Calculated properties

An Ir substitutional on Ga (Ir<sub>Ga</sub>) in wurtzite gallium(III) nitride (space group No. 186) was studied in r²SCAN, where its distance from the Ir atom to its nearest neighbour, N (charge +2) equals 1.94 Å, its displacement of the Ir atom from the lattice site (charge +2) equals 0.08 Å, its distance from the Ir atom to its nearest neighbour, N (charge +1) equals 2.00 Å, its displacement of the Ir atom from the lattice site (charge +1) equals 0.11 Å, its distance from the Ir atom to its nearest neighbour, N (charge 0) equals 2.06 Å and its displacement of the Ir atom from the lattice site (charge 0) equals 0.01 Å.